otherwise H-covered Si(111), band of the bend of SiH bonded to two Cl and Si (2 modes per cell) at the reacting site after the step SiH2Cl2(g) → SiHCl2* + H* (at two neighbouring top atoms (bare Si and bare Si)), 1.2 nm² cell / r2SCAN+rVV10 (remark: the product may have lower forms) / harmonic wavenumber (intensity-weighted mean): 768 cm-1 / harmonic wavenumber with D in place of H: 584 cm-1
gaseous Co(C2H4)2, name: bis(ethylene)cobalt / r2SCAN-D4//ωB97X-D3(BJ) (remark: not checked against measurements; the double hybrid and the other functionals disagree) / vertical ionization energy: 6.35 eV / adiabatic ionization energy: 6.30 eV
gaseous trimethoxy(phenyl)silane (SiPh(OMe)3), C atom (bonded to 3 H and O; one of 3 alike), isolated, in vacuum / RPBE ΔSCF on r2SCAN+rVV10 geometries / core-level C 1s binding energy (from the vacuum level, calibrated to one measured line): 292.01 eV / core-level C 1s binding-energy shift (relative to C bonded to 4 H in gaseous CH4): 1.16 eV
wet-etch step in which aqueous H3O⁺ breaks the Si-F bond of SiH(SiH3)2-F (a model cluster for silicon previously etched with a halogen) by acid hydrolysis, associative pathway, 3 additional explicit waters, etchant concentration 1 mol/L / LC-ωPBE-D3(BJ)/SMD//B3LYP-D4 (remark: this method missed its lab check; probably too high, as the hydronium must stay beside the bond) / Gibbs energy of the reactant complex relative to the separated reactants (25 °C): 34.5 kJ/mol / Gibbs energy of the intermediate relative to the separated reactants (adduct, 25 °C): 58.8 kJ/mol / Gibbs energy of the second transition state relative to the separated reactants (Si-F breaks and 2 H transfers, 25 °C): 85.9 kJ/mol / Gibbs energy of the product complex relative to the separated reactants (25 °C): 62.0 kJ/mol
decomposition of chemisorbed or physisorbed CH3 to surface-bound CH2 and H on Al/Co-terminated CoAl(110) / rev-vdW-DF2 / C-H distance in the transition state (breaking bond): 1.72 Å / magnitude of the transition state's imaginary frequency (rigid slab): 682 cm-1 / net Bader charge on the adsorbate in the transition state: -0.70 e / zero-point correction to the forward barrier: -0.11 eV
polar orthorhombic (Pca21) ZrO2 with Sr on 3.12% of the cation sites and compensating vacancies on 1.56% of the O sites, (111) film at 0% biaxial strain, one quasi-random Zr31SrO63 cell, uniform polarization reversal with oxygen crossing the cation planes, through Pbcm / DFT-LDA (remark: not checked against measurements) / switching barrier: 132.5 meV per formula unit / energy of the reversed state relative to the start, with the dopants left in place: -0.1 meV per formula unit / spontaneous polarization (half the charge switched along c): 64.6 μC/cm²
amorphous oxide of In and Zn in the atomic ratio 1:2, O atom (bonded to 2 In and 2 Zn; 3.23 Å from the defect) at an O vacancy holding one H (charge +1; as H on metal; the missing O was bonded to 4 In; nearest metals In at 1.9 Å, In at 2.2 Å, In at 2.5 Å, Zn at 2.9 Å and In at 2.9 Å) / r²SCAN (remark: such values missed their lab check; a learned potential made the glass) / quadrupole coupling C_Q of ¹⁷O: 2.32 MHz / field-gradient asymmetry η: 0.40
Si36N22C28H54 model of a-SiCN:H at 39 at% H, reaction Si-H + H2O → Si-OH + H2 of one molecule with one Si-H bond, r(Si–H) = 1.49 Å, one bond selected for low E_TS, attacked Si CN = 1 (H) + 2 (N) + 1 (C), leaving H CN = 1 (Si) / r2SCAN+rVV10 (remark: this method missed its lab check on reaction energies; the glass is a bond-switching model) / reaction energy (from the free gas and the empty glass, with the by-product removed to the gas, negative if favourable): -1.18 eV
amorphous In-Ga-Zn oxide (In:Ga:Zn = 2:1:1), O atom (bonded to 3 In at 2.13 to 2.28 Å), defect-free, quenched sample 7 / LAK on r2SCAN geometries (remark: such values missed their lab check; a learned potential made the glass) / quadrupole coupling C_Q of ¹⁷O: 4.36 MHz
near-interface C_Si in SiO2/4H-SiC (polar faces), 1.4 Å deep in 4H-SiC from interface 2, SiO2 on the (000-1) C face, 4-fold C-coordinated site / TASK (remark: one site in one model; the same calculation in HSE06 missed its lab check) / effective correlation energy U (charge 0): 3.53 eV
dissociation of adsorbed Si2H6 into 2 adsorbed SiH3 on Mo(110) at a Cl precoverage of 5.3 nm⁻², supercell area of 1.12 nm² / rev-vdW-DF2 (remark: the layer rearranges into a higher form than its reference, and a lower one may exist) / Si-Si distance in the transition state (breaking bond): 3.65 Å / magnitude of the transition state's imaginary frequency (rigid slab): 138 cm-1 / net Bader charge on the adsorbate in the transition state: -0.67 e / zero-point correction to the forward barrier: -0.03 eV
amorphous SiO2 with 1.4 free OH per nm², etch step (*O)3Si(OH) + HF(g) + H2O(g) → (*O)2SiF(OH) + *OH + H2O(g) (HF breaking the Si-O back bond, with H2O as the proton's relay), at the Si that starts bonded to O at 1.62, O at 1.63, O at 1.65 and O at 1.66 Å, whose 1.66 Å bond breaks, 1.45 nm² cell / rev-vdW-DF2//r2SCAN+rVV10 (remark: not checked against measurements; one patch of a glass that a learned potential made; one site of one small amorphous model; the surface is metastable, as it has a lower form) / reaction energy (from the separated reactants to the adsorbed products, before desorption): -2.40 eV